DFT results

amorphous InGaZnO4 (cooled at 3 K/ps), O atom (bonded to 1 In and 1 Ga at 1.77 to 2.01 Å), defect-free, quenched sample 7
functional: r²SCAN with semicore states
remark: such values missed their lab check; a learned potential made the glass
nuclear quadrupole coupling constant C_Q of ¹⁷O: 4.91 MHz